Simulation summary

[harmonic transition-state theory on optB88-vdW//rev-vdW-DF2] reaction Al(Me-amd)(C2H5)2* → Al(Me-amd)(C2H5)* + C2H5* on Al-terminated θ-CuAl2(001), Me-amd: N,N'-dimethylacetamidinate (remark: the same calculation in rev-vdW-DF2 missed its lab check on barriers; the saddle has no imaginary mode on a rigid slab): log₁₀ of the forward rate constant k_f (s⁻¹) at 200 °C = 4.5, log₁₀ of the forward rate constant k_f (s⁻¹) at 300 °C = 5.7, log₁₀ of the forward rate constant k_f (s⁻¹) at 400 °C = 6.5, base-10 logarithm of the per-site reverse rate constant in s⁻¹ at 300 °C and unit coverages = 3.4, base-10 logarithm of the reactive sticking coefficient at 300 °C = -0.1